DFT results

## tetragonal TiHfSr₂O₆ (P4/mmm), at 2.5 GPa
LDA results
volume: 12.4 Å³/atom

## rhombohedral AlAg₂NaCl₆ (R3), +2.4% biaxial strain in the (10-10) plane
r²SCAN results
remark: doubtful
hole mass (harmonic mean over directions): 4.016 m_e

## cubic RuScCs₂O₆ (Fm3̄m)
MS0 results
density of states within about 0.2 eV of the Fermi level: 0.503 states/eV per atom

## orthorhombic NaAuS (Cmcm)
PET-OMAD-S (machine-learned potential) results
volume: 22.8 Å³/atom